Computed values

[DD-r2SCAN] monoclinic hafnia (P2_1/c), tellurium-for-oxygen substitution, ground-state configuration in each charge state (remark: not checked against measurements): algebraically smallest eigenvalue of Pij, the elastic dipole tensor, in the +2 charge state with EF at the valence-band edge (positive if the crystal expands) = 13.1 eV, intermediate principal value of the elastic dipole tensor (positive = expansive) for charge state +2, Fermi level at the VBM = 20.6 eV, elastic dipole tensor, max. principal value (q = +2, EF at VBM, > 0 for expansion) = 31.8 eV
[HSE06] low quartz (silica), hydrogen interstitial defect complexed with a hafnium-for-silicon substitution, total magnetic moment 1 μB for q = 0 and 0 μB for q = -1, metastable configuration at q = -1 (remark: one charge is never the lowest (negative U); such energies were too low in their lab check): vertical emission energy for radiative electron capture at charge state 0 = 1.30 eV, vertical electron photoionization energy of the defect in charge state -1 = 5.36 eV, Eem for hole capture at q = -1 (vertical, if radiative) = 2.46 eV, optical ionization energy (vertical) for hole detrapping from charge 0 = 6.53 eV
[r²SCAN] a Ge dangling bond (backed by three O) near the interface of GeO2 on Ge(001), 3.7 Å into the amorphous GeO2 from interface 2, total charge 0, reaction: Ge-H + HF → Ge-F + H2 (remark: one path at one site in one model; not checked against measurements): forward energy barrier = 1.82 eV, reverse energy barrier = 1.73 eV, reaction energy = 0.09 eV
[r²SCAN] InGaZnO4 in a low-density amorphous state at 4.75 g/cm³, 9 non-hydroxyl O atoms (those within 4 Å of the defect) at interstitial H (charge +1; as a hydroxyl; nearest metals Zn at 2.4 Å, In at 2.5 Å, Zn at 2.6 Å, Ga at 3.3 Å and Ga at 3.7 Å) (remark: not checked against measurements; a learned potential made the glass; without the cell's charged background, about 0.2 eV higher per unit of positive charge): mean O 1s ΔBE (initial state, same atoms, defective minus defect-free) = 0.25 eV
[r2SCAN+rVV10] otherwise adsorbate-free Si(001)-(2×1), reaction BCl* → B* + Cl* (decomposition of an adsorbed fragment; the group's Cl moves to a surface Si atom that is two bonds from its site) bridging the two atoms of one dimer (Si and Si), A = 2.36 nm² per surface cell: R(Cl-Si) in the transition-state geometry, new bond = 2.22 Å, TS bond length of the B–Cl bond that is cleaved = 2.47 Å, lower-bound estimate of the transition structure's imaginary frequency = 189 cm^-1
[transition-state theory on r2SCAN+rVV10] amorphous Si3N4 with 4.3 NH2 and 4.3 NH per 100 Å² of surface, reaction N-H* + MoO2Cl2 → N-MoO2Cl* + HCl at a full inhibitor layer of acetylacetone (enol) (bound by Hacac + NH2* → C5H7O2* + NH3; 3.4 per nm²), less one molecule per cell,, 10 Pa gas pressure, 1.16 nm² cell (remark: not checked against measurements; its edge-sharing tetrahedra may be unusually reactive; one patch of a glass that a learned potential made; the slab has a lower form; with estimated vibrations): Arrhenius activation energy of the surface reaction starting from the adsorbed state at 400 °C = 1.16 eV, log10(A / s⁻¹) for the reaction from the adsorbed state at 400 °C = 13.2, common logarithm of the forward reaction rate coefficient (per second, from the adsorbed state) at 400 °C = 4.5, log10 of the reverse rate constant in s⁻¹ at 400 °C = 12.0, log10 γ (γ = reaction probability per collision) at 400 °C = -6.3
[HSE06 ΔSCF] model 2 of SiO2 on polar 4H-SiC surfaces, C atom (bonded to 1 C at 1.69 Å and 3 Si at 1.90 to 1.91 Å; 0.0 Å from the defect's centre; at the interface at the Si face (0001) of 4H-SiC) at a C dangling bond (backed by three Si, a C adatom over a second-layer C) (charge +1; at the interface at the Si face (0001) of 4H-SiC) in a stack (remark: atoms' shifts narrowly missed their lab check; one small model of the interface): C 1s chemical shift relative to the same atom in the absence of the defect = 1.83 eV
[r2SCAN+rVV10] wurtzite AlN with Ca on 8.33% of the cation sites and Ti on 8.33% of the cation sites, (0001) film at -1% biaxial strain, one quasi-random Al40Ca4Ti4N48 cell: effective number of nearest neighbors of Al = 3.9, mean Al bond length = 1.888 Å, effective number of nearest neighbors of Ca = 4.0, mean Ca bond length = 2.229 Å, effective number of nearest neighbors of Ti = 4.0, mean Ti bond length = 1.930 Å
[r2SCAN ΔSCF] CuAu-type InGaAs2, yttrium-for-gallium substitution, In and Ga in alternate (001) planes (the real alloy is mostly random), charge 0, atom: As with 1 Ga at 2.44 Å, 2 In at 2.61 Å and 1 Y at 2.75 Å, 2.7 Å from the defect (remark: such values missed their lab check; one k-point can split like atoms by about 0.3 eV): ΔBE(As 3d) vs. defect-free bulk = -0.35 eV, As 3d initial-state CLS vs. defect-free bulk = -0.46 eV, ΔEB(As 3d) due to final-state effects (vs. the pristine host) = 0.11 eV
[RPBE//r2SCAN+rVV10] (010) surface of NiSi (indexed in Pnma with b as the shortest axis), initially clean, following adsorption of 10.6 bromine atoms per nm², reaction Br(g) → Br(surface), surface area of 1.13 nm² per cell (remark: not checked against measurements; a rebuilt layer, which a real surface needn't reach; the starting surface has a lower form): mean ΔE_rxn from zero up to this coverage = -2.19 eV
[rev-vdW-DF2] breakup of surface-bound Br2 into 2 adsorbed Br on TaSi2(10-12) terminated by Si (remark: the saddle is mainly another motion than the bond's breaking; a reactant or product has no intact minimum): bromine–bromine distance in the transition structure (bond being broken) = 2.67 Å, absolute value of the transition-state imaginary frequency, frozen slab = 12 cm^-1, q_ads(TS), net Bader charge = -0.58 e
[LAK on r2SCAN geometries] amorphous 2:2:1 indium-gallium-zinc oxide, O atom (bonded to 2 In and 1 Ga; 3.90 Å from the defect) at interstitial H (charge -1; as H on metal; nearest metals In at 1.8 Å, Ga at 1.9 Å, Zn at 3.3 Å, In at 3.4 Å and In at 3.4 Å) (remark: such values missed their lab check; a learned potential made the glass; usually not the lowest form at this charge; includes a lasting rearrangement of the glass): electric quadrupole coupling constant C_Q of the O-17 nucleus = 3.11 MHz
[RPBE//rev-vdW-DF2] CH3CHC* on Ru(10-11) (remark: the same calculation in rev-vdW-DF2 missed its lab check): E_form using CH4 gas and H2 gas as references = 2.70 eV
[PBEsol ΔSCF on r2SCAN+rVV10 geometries] bare, unpassivated (10-10) AlN, Si atom (in Cl3Si; bonded to 3 Cl, and to N of the surface) of reacted SiCl4 (split into Cl3Si (on Al and N) and Cl (on Al)), surface coverage 1.08 nm⁻² (remark: not checked against measurements; other products may be lower): Si 2p3/2 binding energy shift relative to Si bonded to 4 Cl in gas-phase SiCl4 = -1.90 eV
[ωB97M-V/SMD//B3LYP-D4] HF2⁻-induced splitting of the Si–Si linkage in SiH(SiH3)2-SiH3 (a molecular model of silicon) in water with NH4⁺ present, with 3 extra water molecules treated explicitly, 1 mol L⁻¹ preassembled etchant, via an associative pathway (remark: this method missed its lab check): Gibbs free energy barrier at 25 °C (largest rise from the reactants or any preceding minimum) = 122.9 kJ mol⁻¹, log10 of the Eyring rate constant per bond (s⁻¹) at 25 °C and 1 M preassociated etchant = -8.7
[r2SCAN+rVV10] O-MoO2Cl*-bearing amorphous TiO2 surface with 4.1 OH per nm², made by O-H* + MoO2Cl2 → O-MoO2Cl* + HCl, H2 adsorbed, A = 1.46 nm² per cell (remark: not checked against measurements; one patch of a glass that a learned potential made; the precursor's own reaction is doubtful): molecular ΔE_ads (negative for binding) = -0.04 eV
[LAK + Boltzmann transport with a constant mean free path] La2Sn5 (Cmmm), r2SCAN-relaxed structure, a < c < b (remark: not checked against measurements): orbital MR (B ⊥ I, Bλ = 100 T nm, three-axis average) = 11 %, orbital MR (B ⊥ I, Bλ = 1000 T nm, three-axis average) = 190 %, orbital LMR at B × MFP = 100 T nm (mean of three axes) = 5.7 %, orbital LMR at B × MFP = 1000 T nm (mean of three axes) = 51 %
[HSE06] zirconium diarsenide (ZrAs2) (Pnma), r²SCAN meta-GGA geometry, axes labelled c, a, b from longest to shortest: mean Fermi velocity vF = 5.44 ×10⁵ m/s
[RPBE] interstitial N at the (114)[1-10] symmetric tilt grain boundary in C11b MoSi2, one solute atom per 0.81 nm² (remark: not checked against measurements; the fracture surfaces are metastable): Rice-Wang embrittlement energy per solute atom, signed negative for embrittlers and positive for cohesion enhancers, solute at its lowest-energy site on either fracture surface = -1.69 eV
[PBE0-D3(BJ)//ωB97X-D3(BJ)] O-loss channel forming SO2⁻ in DEA to gaseous SO3 (remark: not checked against measurements): reaction threshold energy from thermochemistry at 0 K = 2.26 eV
[PBEsol] 1T-hafnium ditelluride, r²SCAN geometry (remark: without dispersion, so weakly bound layers or chains may lie too far apart; it has a gap, or nearly one, in some functional, so may be no metal; the lattice has imaginary phonons at 295 K in one or more functionals): ballistic-limit conductance per cross-sectional area, current crossing the (0001) plane = 0.0374 ×10¹⁵ S/m², ballistic-limit conductance per cross-sectional area, current crossing the (10-10) plane = 0.122 ×10¹⁵ S/m², ballistic-limit conductance per cross-sectional area, current crossing the (11-20) plane = 0.124 ×10¹⁵ S/m², ballistic-limit conductance per cross-sectional area, current crossing the (10-11) plane = 0.113 ×10¹⁵ S/m²
[LDA] polar orthorhombic (Pca21) Hf0.5Zr0.5O2 with La on 3.12% of the cation sites, Gd on 3.12% of the cation sites and compensating vacancies on 1.56% of the O sites, stress-free, one quasi-random Hf15Zr15LaGdO63 cell: tr(ε^S)/3 (static, relative) = 23.3, static relative permittivity εr along the long axis a at constant strain = 20.6, ε22^S (static) = 24.7, clamped static relative permittivity along the polar axis c = 24.6
[ωB97M-V without VV10//ωB97X-D3(BJ)] gaseous Ru(Me-amd)2(CO), name: carbonylbis(N,N'-dimethylacetamidinato)ruthenium (remark: not checked against measurements): average static electronic dipole polarizability = 27.4 Å³
[optB88-vdW//rev-vdW-DF2] surface reaction Ta(NH)F* → TaF* + NH* on the N termination of ε-phase TaN(10-11) (remark: this method puts whole depositions too far uphill): reaction energy with each species adsorbed separately = 0.24 eV
[transition-state theory on rev-vdW-DF2//r2SCAN+rVV10] pristine (100) surface of TiN, reaction [C8H10N]* + Ru(EtCp)2 → EtCp* + [C8H10N]Ru(EtCp)* (Ru(EtCp)2 = bis(ethylcyclopentadienyl)ruthenium) at a full inhibitor layer of N,N-dimethylaniline (bound by PhNMe2 → C8H10N* + ½ H2; 2.2 per nm²), less one molecule per cell,, 10 Pa gas pressure, 1.78 nm² cell (remark: not checked against measurements; from a constrained structure, not a true saddle; its electronic state is in doubt; the final products' energy is unknown; with estimated vibrations): log10 of the site-normalised net rate (s⁻¹) at 150 °C, parallel reactions not considered = -52.5, log10 of the site-normalised net rate (s⁻¹) at 250 °C, parallel reactions not considered = -42.6, log10 of the site-normalised net rate (s⁻¹) at 350 °C, parallel reactions not considered = -35.9
[r2SCAN + a wind-force scattering model] copper dialuminide (CuAl2) (I4/mcm), single Cu self-diffusion hop by the vacancy mechanism, hop length 2.4 Å, hop vector (0, 0, -0.5) in units of the lattice vectors a, b, c (remark: this method missed its lab check): electron-wind parameter K = ρZ_wind for I ∥ jump vector, counted negative when the wind drives the atom along the electron flow = -163 μΩ cm
[B3LYP-D4/C-PCM] third intermediate in the aqueous cleavage of the Si-O bond of SiF3-OPO(OH)2 (a cluster model of phosphosilicate glass) by HF2⁻, 3 further explicit waters, etchant at 1 mol/L, associative path; at this point: adduct: Si–O distance to the leaving group = 1.776 Å
[PBEsol] Al adatom on Al/Ni-terminated D513 Ni2Al3(11-20), unreconstructed surface (remark: not checked against measurements; its lowest form is Al on Ni's site plus Ni adatom; this ideal face wouldn't be stable in equilibrium): effective formation energy E_f,eff at T = 300 °C, referenced to the stoichiometric bulk = -0.48 eV
[HSE06] c-boron phosphide, hydrogen interstitial defect, q = -1 (remark: from a small supercell, whose images affect the defect strongly): H–P distance to the 4 nearest P neighbors = 1.91 Å, harmonic hydrogen–phosphorus stretch constant for the 4 closest phosphorus atoms = -1.0 eV/Å², H–B distance to the 6 nearest B neighbors = 2.29 Å, harmonic hydrogen–boron stretch constant for the 6 closest boron atoms = 1.6 eV/Å²
[PBE0-D3(BJ)/SMD//B3LYP-D4] SiH2(GeH3)-GeH3 + NH4⁺/F⁻ (aqueous Si–Ge cleavage, SiGe cluster model), extra explicit H2O: 3, etchant: 1 mol/L, preassociated, pathway: direct, no adduct (remark: this method missed its lab check; no saddle was found, so a constrained structure stands in for it): free energy of TS1 (forming Si-F, breaking Si-Ge) relative to isolated reactants at 25 °C = 106.5 kJ mol⁻¹, ΔG(separated reactants → transition state 2) for forming the Si–O bond at 25 °C = 88.7 kJ mol⁻¹
[r²SCAN] amorphous ternary oxide containing indium and zinc in a mole ratio of 5 to 1, H atom (neighbours In at 1.93 Å (which has 4 O), In at 2.33 Å (5 O); nearest O at 2.63 and 2.73 Å) at interstitial H (charge -1; as H on metal; nearest metals In at 1.9 Å, In at 2.3 Å, Zn at 2.6 Å, Zn at 2.9 Å and In at 3.2 Å) (remark: such values missed their lab check, which had only other elements; a learned potential made the glass; usually not the lowest form at this charge): ²H NMR quadrupolar coupling parameter C_Q = 0.027 MHz, electric-field-gradient (EFG) asymmetry η = 0.50
[HSE06 on r2SCAN+rVV10 geometries] Hf0.5Zr0.5O2 in the tetragonal P42/nmc structure with Ga replacing 6.25% of the cations, charge-balanced by vacancies on 1.56% of the O sites, stress-free, Hf15Zr15Ga2O63 SQS supercell, one configuration (remark: the same calculation in r2SCAN+rVV10 missed its lab check): energy relative to the polar orthorhombic Pca2_1 phase = 15.9 meV per formula unit